At the GFN1-xTB (tight binding) level, GeSi5 (space group I-4m2) (-3% uniaxial strain along [110]) shows a mean atomic volume of 22.1 Å^3/atom. According to PBEsol, B3 titanium nitride has a ΔHf of -1.58 eV/atom. Experiment gives TiN (Fm-3m) a formation enthalpy of -337.86 kJ/mol (298 K). At the r2SCAN level, hexagonal Nb₃AlC₂ (space group No. 194) shows a mean atomic volume of 13.4 Å^3/atom. At the HSE06 level, monoclinic HfTiGe₂O₈ (space group No. 8) shows a unit-cell edge length a of 10.46 Å, a b-axis length of 3.765 Å, a cell parameter along the c axis of 7.510 Å, a density of 6.003 g cm⁻³, an average nearest-neighbor distance of 1.891 Å and a cell angle beta (conventional cell) of 110.9 deg. At the EV93 level, rhombohedral RbCa₂O₆At (space group No. 148) shows an effective mass of electrons of 0.87 m_e. At the r2SCAN+D3(BJ) level, monoclinic ScSb₃Se₄Te₂ (space group No. 6) shows a density of 5.765 g cm⁻³, an average nearest-neighbor distance of 2.785 Å, a unit-cell edge length a of 7.110 Å, a b-axis length of 4.061 Å, a cell parameter along the c axis of 10.08 Å and a cell angle beta (conventional cell) of 103.9 deg. At the LDA level, Al2S2Te (space group I41md) shows an average high-frequency dielectric constant of 6.178, a n∞ (orientational average) of 2.486 and an optical birefringence (extraordinary minus ordinary) of -0.054. According to PBEsol, triclinic In₂BAlSb₂P₂ (space group No. 1) has a ΔHf of -0.06 eV/atom.